crystal, space group, system, method, D(E) averaged from about 0.4 eV below to about 0.4 eV above EF [states/eV per atom], strain-induced change in total energy [meV/atom], avg. in-plane stress (+ = tension) [GPa]
trigonal ordered Zr₀.₅Ti₀.₅SeS, P3m1, biaxially strained by -0.5% in the (0001) plane, PBE+D3(BJ), 0.238, 0.507, -0.717